Calculated properties

According to r²SCAN, Ni2RhTe4 in P-1 has a real permittivity ε′ at 633 nm of -0.12 and an Im(ε) at 633 nm of 20. At the r²SCAN level, SrCaAgSn in F-43m shows a real permittivity ε′ at 633 nm of -2.6 and an Im(ε) at 633 nm of 17. According to r²SCAN, ScRuPtAl in F-43m has a real permittivity ε′ at 633 nm of -2.9 and an Im(ε) at 633 nm of 16. At the r²SCAN level, Ba3Ag2Ge2 in C2/m shows a real permittivity ε′ at 633 nm of 4.3 and an Im(ε) at 633 nm of 13.